When the (110) surface of half-Heusler FeSbTa (6.3 Å slab) is calculated with SCAN (remark: doubtful: it includes the strain energy of another functional's geometry), the γ_surf is 2.36 J/m². We ran PBEsol on the (100) surface of AgAl3Cu2 (#5) (9.1 Å slab) and found that its γ_surf is 0.70 J/m².